Computed values

- Ga7 Ni3 [Im-3m], neutral point defect V_Ga (7-fold site), 40-atom cell, Ga-rich: PET-OMat-S (machine-learned potential) defect formation energy 1.33 eV
- Cr4 In1 Ni1 Se8 [F-43m], neutral point defect V_Cr, 28-atom cell, from the pure elements: r2SCAN (remark: doubtful) defect formation energy 2.95 eV